Computed values

(110) surface of silicon with every outermost atom terminated by a single hydrogen atom, etch step (*Si)Si(OH)3 + H2O(g) → *SiH + Si(OH)4(g) (H2O breaking the last Si-Si back bond; once the site has reacted with 2 H2O), 1.25 nm² cell | r2SCAN+rVV10 (remark: its k-points omit Γ, so the gap may be too wide; may include the relief of strain in an etched pit) | position of the slab's highest occupied electronic level after the step and loss of any gaseous product (vacuum level set to zero): -5.35 eV | vacuum-referenced energy of the slab's lowest unoccupied state after reaction and desorption of any volatile product: -3.23 eV
Ta(cyclo[CCHCHCHCH])(CO)4 adsorbed on N-terminated ε-TaN(10-11) | RPBE//rev-vdW-DF2 (remark: the same calculation in rev-vdW-DF2 missed its lab check; an adsorbate's ring lies on the surface, and has nearly left its metal; some starts fell apart, so it may be short-lived) | energy of formation from Ta(s), CH4(g), H2O(g) and H2(g): 12.63 eV
a-InGaZnO4 obtained at a quenching rate of 3 K ps⁻¹, In atom (neighbours O at 2.09, 2.11, 2.13, 2.18 and 2.23 Å; nearest metal Zn at 2.97 Å; 2.16 Å from the defect) at an O vacancy with one H 2.5 Å away (charge 0; as H on metal; the missing O was bonded to 3 In; the metals nearest to the vacant site are In at 2.1 Å, In at 2.1 Å, In at 2.2 Å, Zn at 2.9 Å and Ga at 3.5 Å) | DFT-r2SCAN (remark: a learned potential made the glass; it may ionize in a larger cell; this form is never the stable one in HSE06) | local s spin magnetization inside the PAW sphere: 0.031 electrons | atomic p spin population (PAW sphere): 0.028 electrons | atomic d spin population ρ_d within the PAW radius: 0.007 electrons
aqueous conversion of [Ca(C2H3O2)(OH)(H2O)4] (capped octahedral, singlet, ligand bound by 2 carboxyl O) to [Ca(C2H3O2)(OH)(H2O)4] (octahedral, singlet, ligand bound by 1 carboxyl O), ligand, in any protonation state: acetate | ωB97M-V/SMD//B3LYP-D4 with 12 explicit outer waters and a learned potential's vibrations (remark: not checked against measurements; unsure by about 10 kJ/mol) | standard Gibbs energy change at 25 °C: 0.0 kJ/mol
a shorted capacitor of tetragonal (P4mm) BaTiO3 (001) between Al(001) electrodes, 16 cation planes thick, ending in TiO2 below and BaO above, fcc Al strained to fit the film, started as one domain, polarized away from the top interface, planes counted from the interface that the polarization points away from | r2SCAN+rVV10 (remark: not checked against measurements; an electrode reconstructed) | out-of-plane polar cation–anion displacement in cation layer 1: 0.51 Å | out-of-plane polar cation–anion displacement in cation layer 2: 0.19 Å | out-of-plane polar cation–anion displacement in cation layer 3: 0.17 Å | out-of-plane polar cation–anion displacement in cation layer 4: 0.17 Å | out-of-plane polar cation–anion displacement in cation layer 5: 0.14 Å | out-of-plane polar cation–anion displacement in cation layer 6: 0.15 Å
H-covered Si(001)-2×1, strained by +3.0% in its plane, neutral S atom on Si's site, 2.51 nm² cell | r2SCAN+rVV10 (remark: this method missed its lab check; includes a rearrangement of the surface; may include the trapping of the dopant's carrier) | segregation energy from the ninth to the second atomic layer, negative if favourable: -0.43 eV | ΔE_seg (L9 → L3, trough site between dimer rows), <0 favourable: 0.16 eV | energy change on moving the atom from the ninth to the fourth layer, between dimer rows: 0.14 eV
non-crystalline In–Ga–Zn oxide with [In]:[Ga]:[Zn] = 4:1:1, In atom (bonded to 6 O at 2.09 to 2.40 Å), defect-free, quenched sample 6 | DFT-r2SCAN (remark: such values missed their lab check, which had only other elements; a learned potential made the glass) | ¹¹⁵In nuclear quadrupole coupling constant (C_Q): 190 MHz | EFG asymmetry parameter η: 0.38
Ga substituted at the Ti position in non-crystalline Ti42Si8N50, mean over sites | DFT-r2SCAN (remark: not checked against measurements; a learned potential made the glass; sites were chosen for an easy hop of the host's atom) | hopping barrier to a neighbouring vacant Ti site: 0.62 eV
Rh-substituted Pd(100) (one host atom replaced in the top layer) | rev-vdW-DF2 | height of Rh relative to the top atomic plane of the clean surface: -0.15 Å | off-site displacement of Rh: 0.15 Å | r(Rh–nearest Pd): 2.65 Å | net Bader charge of Rh: 0.07 e | maximal displacement magnitude among host atoms: 0.06 Å
(110) facet of MgF2, reaction Mg* + F* + Htfac(g) → Mg(tfac)* + HF(g) (tfac = trifluoroacetylacetonate) at a top Mg atom (originally bonded to 5 F), 1.58 nm² cell | ωB97M-V//r2SCAN+rVV10 (remark: not checked against measurements) | reaction energy for uptake of the ligand: -0.64 eV
Ir [Fm-3m], solute Al on the (111) surface, unreconstructed, with the B step (close-packed, with a triangular microfacet), on the vicinal (332) surface with terraces 12.5 Å wide, one Al per 8.1 Å of step, with Al as an adatom on the terrace, in an fcc hollow | DFT-PBEsol (remark: not checked against measurements; on a coarse k-mesh) | energy above the most favorable adatom position on the terrace: 0.12 eV
clean GaAs(001)-β2(2×4), neutral S atom on As's site, 2.55 nm² cell | r2SCAN+rVV10 (remark: this method missed its lab check; includes a rearrangement of the surface; the reference has a trapped carrier, so it depends on that one's depth) | segregation energy from the seventh atomic layer to the third atomic layer (a threefold site next to one anion) (negative if favourable): -0.96 eV
O2 adsorbed on hydroxylated α-Al2O3(0001), with 5.1 terminal OH and 5.1 bridging OH per nm², coverage 0.73 per nm², intact | r2SCAN+rVV10 | d_min(H···O) for O-H···O hydrogen bonds donated by the surface: 2.27 Å | largest change in O–O bond distance upon adsorption: -0.001 Å
Mo(110) with half a monolayer of O adsorbed at three-fold hollows in a (2×1) pattern, surface Mo atom (bonded to 2 O and 10 Mo, and to N of the adsorbate; 0.9 Å below the adsorbate-free surface's top heavy atom) beside reacted Hf(NEt2)4 (split into C12H30HfN3 (on O) and C4H10N (on Mo)), coverage 0.55 per nm² | r2SCAN+rVV10 (remark: other products may be lower) | shortest Mo–O bond length: 2.09 Å | length of the longest molybdenum–oxygen bond: 2.14 Å | length of the shortest molybdenum–molybdenum bond: 2.56 Å | max. Mo-Mo bond distance: 3.32 Å | Mo–N bond length to the adsorbate: 2.26 Å
non-crystalline SrTiO3, reaction Sr-O + NH3 → Sr-NH2 + H-O of one molecule with one Sr-O bond, at one 2.61 Å bond picked for a low product, with the attacked Sr bonded to 8 O, and the leaving O to 1 Ti and 3 Sr at angles of 87°, 104° and 159° to the bond | r2SCAN+rVV10 (remark: barely checked against measurements; a learned potential made the glass; other bonds change too; probably about 0.2 eV too low, to judge by coupled cluster on molecules; the search is unsure in glasses with a metal; the attacked bond doesn't fully break) | reaction barrier measured from the free molecule and the empty glass: 0.42 eV | energy barrier relative to the most stable pre-reaction complex at the bond: 0.25 eV
polar orthorhombic Hf0.5Zr0.5O2 (space group Pca2_1) with 6.25% of the cations replaced by Zn and 6.25% by W, stress-free, one quasi-random Hf14Zr14Zn2W2O64 cell | DFT-PBEsol (remark: not checked against measurements) | arithmetic mean of the Voigt and Reuss bulk moduli: 195 GPa | G_VRH: 96 GPa